First-principles data

When Mg6SeS5 (P-62m, hexagonal) is calculated with HSE06+BSE, the refractive index n at 589 nm with electron-hole interaction is 2.550. When TiTa2C2 (Immm, orthorhombic) is calculated with DFT-r2SCAN (remark: without LO-TO splitting), the highest phonon wavenumber at q = 0 (without LO–TO splitting) is 652 cm-1. When PoSe2 (C2/m) is calculated with PET-MAD-S 1.6+D3(BJ) (machine-learned potential), the formation energy from the elements is -0.03 eV per atom. We ran PET-OMat-S (machine-learned potential) on NaScTe2 (R-3m, rhombohedral) and found that its formation energy from the elements is -1.19 eV per atom. We ran HSE12s on SrPbP (P4/nmm, tetragonal) and found that its average DOS within approximately ±0.2 eV of the Fermi level is 0.235 states/eV per atom, its Voigt–Reuss–Hill shear modulus is 24.29 GPa, its E_Hill is 60.97 GPa, its C11 is 70.36 GPa, its C12 is 43.97 GPa and its C13 is 14.74 GPa. When CrMo2Fe6Si3 (Immm, orthorhombic) is calculated with vdW-DF-cx, the net magnetic moment μ is 0.46 μ_B/atom. We ran WC on InAlS2 (C2/c, monoclinic) and found that its calculated minimum vertical band gap is 0.736 eV. When bromellite (beryllium oxide) (+4.5% shear strain between [1-100] and [11-20]) is calculated with PBE0-1/3, the calculated minimum vertical band gap is 11.12 eV. Measurements on unstrained BeO (P63mc) find a band gap of 10.6 eV.